Within r2SCAN, V_Y-mediated Ca_Y diffusion in cubic Y2O3 (path: the lowest for long-range travel, charge -4) (remark: the pair may not be bound; a rival form or path lies close; not checked against measurements) is found to have a migration volume ΔV_m = ∂E_m/∂P of -1.4 Å³, a lowest slope of migration energy vs. tensile biaxial strain in the (001) plane among hop orientations of -51 meV/%, a rate of change of the diffusion barrier with equibiaxial tensile strain in the (001) plane, highest value over orientations of 109 meV/%, a lowest (signed) strain coefficient of the migration energy among orientations, under uniaxial tension along [110] of -60 meV/% and a (∂E_m/∂ε)_max over orientations, uniaxial stress along [110], tension positive of 98 meV/%.